First-principles data

Calculations on yttrium- and tantalum-codoped HfO2, space group Pbcn (No. 60), cation-site fractions 6.25% Y and 6.25% Ta (unstressed, disorder represented by a single Hf28Y2Ta2O64 quasirandom cell) with HSE06 on r²SCAN+rVV10 geometries (remark: not checked against measurements) yield a highest filled level relative to the polar Pca21 phase's (aligned at the anions) of -0.36 eV and a lowest empty level relative to the polar Pca21 phase's (aligned at the anions) of 0.16 eV.
With RPBE//rev-vdW-DF2, we obtain for SiCl3N(C(CH3)(NCH3))(CH3) adsorbed on Si-terminated MnP-type RhSi(011) (axes b < a < c) (remark: the same calculation in rev-vdW-DF2 missed its lab check; a lower, chelated state may have been missed) an adsorption energy (negative if bound) of 0.26 eV and a formation energy (against CH4(g), NH3(g), SiH4(g), HCl(g) and H2(g)) of 3.20 eV.
With HSE06, we obtain for the Mg(Hf)–v(O) pair in m-hafnium oxide (charge -1, spin 1/2, on the O site with 3 Hf at a mean 2.08 Å, about C1 symmetry, nucleus: Hf with 6 O at 2.04 to 2.23 Å, 3.39 Å from the atom with the most spin) a net spin on the atom (in its Voronoi cell) of 0.244 electrons, a net s spin on the atom (in its PAW sphere) of 0.004 electrons, a net p spin on the atom (in its PAW sphere) of 0.007 electrons and a net d spin on the atom (in its PAW sphere) of 0.114 electrons.
With HSE06, we obtain for a C vacancy near the interface of SiO2 on 4H-SiC(11-20) (on the 4H-SiC side, 3.8 Å from interface 1, site with 4 Si nearest neighbors) (remark: one site in one model; this method missed its lab check) a vertical level above valence band of 4H-SiC (charge +1 to 0) of 2.38 eV, a relaxation energy after the vertical transition (charge +1 to 0) of 0.72 eV, a vertical level above valence band of 4H-SiC (charge 0 to +1) of 0.90 eV, a relaxation energy after the vertical transition (charge 0 to +1) of 0.76 eV and a mass-weighted displacement ΔQ between the charge states (+1/0) of 2.2 amu^½ Å.
With r2SCAN, we obtain for the coincidence interface of Ru(0001) with Al-terminated α-Al2O3(0001) (3:1 supercell match, relative rotation 30°, with the strain (-1.6% and -1.6%) applied to Al2O3) (remark: not checked against measurements; an idealized interface; its electronic or magnetic state is unsure) a work of cleaving inside the Ru, leaving its interfacial layer attached of 5.95 J/m².
Calculations on gaseous HfCl4(AsH3) (name: (arsine)tetrachlorohafnium) with ωB97X-D3(BJ) yield a zero-point energy of 0.813 eV.
With ωB97M-V//ωB97X-D3(BJ), we obtain for the gas-phase ion-pair formation e⁻ + Hf(NMe2)2(OEt) → Hf(NMe2)2⁺ + OEt⁻ + e⁻ (remark: not checked against measurements) a thermochemical threshold energy at 0 K of 9.14 eV.
With LC-ωPBE-D3(BJ)/SMD//B3LYP-D4, we obtain for the aqueous cleavage of the Si-O bond of SiF-O at a corner of the cage Si4O6, whose other corners bear H (a cluster model of SiO2) by acid hydrolysis with H3O⁺ (3 further explicit waters, etchant at 1 mol/L, associative path) (remark: this method missed its lab check; probably too high, as the hydronium must stay beside the bond) a Gibbs energy of the reactant complex relative to the separated reactants (25 °C) of 38.2 kJ/mol, a Gibbs energy of the first transition state relative to the separated reactants (Si-O forms and H transfer, 25 °C) of 61.3 kJ/mol, a Gibbs energy of the first intermediate relative to the separated reactants (adduct, 25 °C) of 51.2 kJ/mol, a Gibbs energy of the second transition state relative to the separated reactants (Si-O forms and H transfer, 25 °C) of 64.3 kJ/mol, a Gibbs energy of the second intermediate relative to the separated reactants (adduct, 25 °C) of 47.2 kJ/mol and a Gibbs energy of the third transition state relative to the separated reactants (H transfer, 25 °C) of 48.7 kJ/mol.
With rev-vdW-DF2 on r²SCAN+rVV10 geometries, we obtain for the reaction Mg-O + H2O → Mg-OH + H-O of one molecule with one Mg-O bond in a-CaMgSi2O6 (at one 2.02 Å bond picked for a low transition state and for a low product, with the attacked Mg bonded to 5 O, and the leaving O to 1 Si, 1 Mg and 1 Ca at angles of 88° and 118° to the bond) (remark: not checked against measurements; a learned potential made the glass; other bonds change too; the search is unsure in glasses with a metal; includes a lasting rearrangement of the glass) an energy of the molecule beside the bond before it reacts (relative to the free gas and the empty glass) of -1.19 eV.
With r2SCAN, we obtain for face-centered tetragonal indium (remark: not checked against measurements) a product ρλ of resistivity and mean free path (constant mean free path, along a) of 7.54 ×10⁻¹⁶ Ω m², a product ρλ of resistivity and mean free path (constant mean free path, along c) of 7.09 ×10⁻¹⁶ Ω m² and a product ρλ of resistivity and mean free path (constant mean free path, averaged over directions) of 7.39 ×10⁻¹⁶ Ω m².
Calculations on the Si adatom on Si/Zr-terminated CrB-type ZrSi(111) (ideal cut, lowest-energy termination) with PBEsol (remark: the same calculation in r2SCAN missed its lab check on pure metals' adatoms; the path runs obliquely to this direction) yield a migration barrier (along [1-10]) of 0.81 eV, an activation energy of diffusion, formation plus migration (along [1-10], stoichiometric crystal at 300 °C) of 1.18 eV, a migration barrier (across [1-10]) of 0.81 eV and an activation energy of diffusion, formation plus migration (across [1-10], stoichiometric crystal at 300 °C) of 1.18 eV.
With ωB97X-D3(BJ), we obtain for gaseous Si(SiH3)F⁻ (doublet, anion of: fluoro(silyl)silicon) a zero-point energy of 0.702 eV, a lowest harmonic wavenumber of 124 cm-1 and a highest harmonic wavenumber of 2105 cm-1.